Simulation summary

Cu2CdGeTe2Se2 (space group Fmm2), Pr_Cd center by r2SCAN+rVV10 with HSE06 band edges (remark: 4f levels left out) => donor level (0/+1) above E_v 0.59 eV, donor level (0/+1) below E_c 0.02 eV
Ga2GeSe (space group I-42d), (0 0 1) surface, terminated by half a layer of Ga, with GeSe beneath, from the bulk band edges by HSE06 => ionisation energy 5.01 eV
Cu3Ga3Te4Se2 (space group C2), N_Te center, Wyckoff position 4c at (0.08, 0.25, 0.56), growth conditions giving the defect its lowest formation energy by r2SCAN+rVV10 with HSE06 band edges => formation energy E_f of the defect with charge 0 for a Fermi level at the top of the valence band 2.43 eV, formation energy E_f of the defect with charge -1 for a Fermi level at the top of the valence band 2.46 eV
hafnium zirconium oxide (HfZrO4) (space group Pc), Y_Zr-La_Hf complex, ordered arrangement of the alloy atoms by HSE06 (remark: the host may rearrange around La_Hf–Y_Zr(+2); the host may rearrange around La_Hf(+2); the host may rearrange around Y_Zr(+1)) => binding energy for Fermi level at the host's own trapped hole's level (> 0 is attractive) 0.64 eV
BaCaMgSbP (space group Cmc21), P vacancy by HSE06 => double donor level (+1/+2) above E_v 0.20 eV, double donor level (+1/+2) below E_c 1.10 eV, donor level (0/+1) above E_v 1.14 eV, donor level (0/+1) below E_c 0.16 eV
Zr2Ta3Ir intermetallic (space group P63/mmc), (10-11) surface, terminated by half a layer of Ir, with Ta beneath by r2SCAN => azimuthally averaged tensile surface stress 2.5 N/m
InF2 (space group C2/c), (111) surface, ending in F over F, from the bulk band edges by HSE06 => ionisation energy 5.51 eV
mercury cadmium sulfide (HgCd2S3) (space group Cmc21), S_Hg center by HSE06 => double donor level (+1/+2) above E_v 0.06 eV, double donor level (+1/+2) below E_c 1.56 eV, donor level (0/+1) above E_v 0.77 eV, donor level (0/+1) below E_c 0.84 eV, acceptor level (−1/0) above E_v 1.56 eV, acceptor level (−1/0) below E_c 0.05 eV
nickel chromium oxide (NiCrO4) (space group Cmcm), (1 1 0) surface, O-terminated, with Cr and 2 O beneath, from the bulk band edges by HSE06 => electron affinity 6.89 eV
SmBO3 (space group P-1), N on O's site, site 2i at 0.38 0.83 0.8, in the growth that favours it most by r2SCAN with HSE06 band edges => formation energy E_f of the defect with charge +1 for a Fermi level at the top of the valence band 1.52 eV, formation energy E_f of the defect with charge 0 for a Fermi level at the top of the valence band 2.50 eV, formation energy E_f of the defect with charge -1 for a Fermi level at the top of the valence band 4.91 eV
barium silver gold oxide (Ba4AgAuO6) (space group Cmcm), (1 0 0) surface, O-terminated, with O and 2 Ba beneath, from the bulk band edges by r2SCAN => electron affinity 0.69 eV
SrMg2Sb2 (space group P-3m1), Te on Sb's site by r2SCAN+rVV10 with HSE06 band edges => donor level (0/+1) above E_v 1.48 eV, donor level (0/+1) below E_c 0.02 eV
β-RbNdMo2O8, H_i center by r2SCAN with HSE06 band edges (remark: 4f levels left out) => donor level (0/+1) above E_v 3.93 eV, donor level (0/+1) below E_c 1.20 eV, acceptor level (−1/0) above E_v 4.48 eV, acceptor level (−1/0) below E_c 0.65 eV
sodium silver oxide (Na3AgO2) (space group Ibam), Ag_Na center, Wyckoff 4a (0, 0, 0.25), at the chemical potential limit that most favors the defect by r2SCAN with HSE06 band edges => E_form (E_F at midgap) 0.67 eV
CaBi6V4O20 (space group P-1), N on O's site, site 2i at 0.06 0.81 0.42 by r2SCAN with HSE06 band edges => number of unpaired electrons (q = +3) 0.00, number of unpaired electrons (q = +2) 1, number of unpaired electrons (q = +1) 0.00, number of unpaired electrons (q = -1) 0.00
alpha-quartz SiO2, V_O-F_O complex by HSE06 => binding energy for Fermi energy at mid-gap (> 0 is attractive) 0.23 eV, binding energy for Fermi energy at the conduction band edge (> 0 is attractive) 0.17 eV